DFT results

MS2 gives SrCa₄MgO₆ (C2/m, no. 12) a median energy of the optical transitions of 9.282 eV.